{"formula": "SiCl2/m-ZrO2(-111) (clean surface)", "case": "molecular adsorbate, areal density 0.75 nm⁻²", "xc": "r2SCAN+rVV10", "net Bader charge of the adsorbate [e]": 0.11, "vacuum level shift upon adsorption [eV]": 0.50}
{"formula": "3C-silicon carbide", "case": "Mn_{Si}, 3C polytype, charge 0, spin 3/2, about Cs symmetry, nucleus: Si with 4 C at 1.88 to 1.89 Å, 3.09 Å from the atom with the most spin, mean of 2 alike, the lower in isotropic coupling's size of 2 such", "xc": "r2SCAN on HSE06 geometries", "integrated spin magnetization in the atom's Voronoi volume [electrons]": 0.012}
{"formula": "HfSiO4", "sg": "I41/amd", "case": "Zr on Si's site", "xc": "G0W0 from r2SCAN + r2SCAN relaxation energies", "remark": "less sure for a partly filled d or f shell; the carriers may be the host's own; a charge may not be stable; the host's gap may be too narrow; not converged with the cell's size; not checked against measurements", "(0/2−) defect level above the top of the valence band [eV]": 7.15}
{"formula": "cubic yttrium oxide", "sg": "Ia-3, No. 206", "case": "F_{O}-Si_{Y} complex, charge -1, C1 symmetry, local vibrational mode: the 2nd highest of 2, mainly a stretch of O-Si", "xc": "HSE06 at r2SCAN's lattice", "remark": "its lab check passed, but had no case like this", "harmonic frequency [cm⁻¹]": 728}